r2SCAN run on Mo3GaC2 (space group P63/mmc), NM calculation finished: calculated density = 8.73 g/cm^3, atomization energy per atom = 5.92 eV per atom, DOS at the Fermi level = 0.405 per eV per atom
r2SCAN run on MnPt2 (space group I41/amd) finished: calculated density = 16.51 g/cm^3, formation energy with respect to competing phases = 1 meV atom⁻¹, atomization energy per atom = 5.46 eV per atom, DOS at the Fermi level = 0.35 per eV per atom